First-principles data

compound	symmetry	functional	E_form [eV per atom]
In2Pt5Pd5	No. 12	r²SCAN	-0.3